transition-state theory on rev-vdW-DF2//r2SCAN+rVV10 (no better than guessing on published processes) gives the initial uptake of MoCl5 after the inhibitor aniline (100 Pa; a layer with a one-molecule gap in each cell wherever it stays) on Cu2O(100) with 5.6 bridging OH per nm² (a model of copper's native oxide) versus amorphous SiO2 with 4.1 OH per nm² (precursor at 10 Pa) (remark: this method missed its lab check on sticking probabilities; first steps on ideal surfaces, not a film's selectivity; one patch of a glass that a learned potential made; the slab has a lower form; this approach missed its lab check on selectivity; uptake on SiO2 may be too low; uptake on oxidised Cu is rough) a base-10 logarithm of the oxidized-Cu-to-SiO2 uptake rate ratio at 400 °C of -0.7.